Computed values

low-density amorphous InGaZnO₄ (5.24 g/cm³), In atom (with a share of the trapped electrons; neighbours O at 2.06, 2.18 and 2.19 Å; nearest metal Zn at 2.63 Å; 1.86 Å from the defect) at an O vacancy (charge 0; the missing O was bonded to 1 In and 3 Zn; nearest metals Zn at 1.8 Å, In at 1.9 Å, Zn at 2.3 Å and Zn at 2.7 Å)
functional: LAK ΔSCF on r2SCAN geometries
remark: not checked against measurements; a learned potential made the glass
core-level In 3d binding-energy shift (relative to its element's mean in the defect-free film): -0.55 eV